Computed values

formula	space group	system	method	remark	result
Cu3GeS4	Pmn2_1	-	DFT (LDA)	doubtful: it includes the strain energy of another functional's geometry	E_f -0.4 eV atom⁻¹
Hf2Co6B	Fm-3m	-	WC	-	mean atomic volume 12 Å^3/atom
defect chalcopyrite cobalt thiogallate	-	parallel magnetic moments	DFT-r2SCAN	-	total magnetic moment per atom 0.4 μ_B/atom
Hf2TaSe4Te2	C2/m	-	r2SCAN+D3(BJ)	-	E_f -1.1 eV atom⁻¹